According to GGA-PBE, Ge$_5$Si$_3$ (P3m1) (P = 2 GPa) has an a of 3.950 Å, a cell length c of 12.98 Å, a ρ$_{calc}$ of 4.237 g/cm3 and an average distance from each atom to its closest neighbor of 2.410 Å.